compound; space group; functional; calculated energy gap [eV]
tetragonal ordered Na0.6Li0.4Br0.6Cl0.4; I4/mmm; r²SCAN+rVV10; 4.99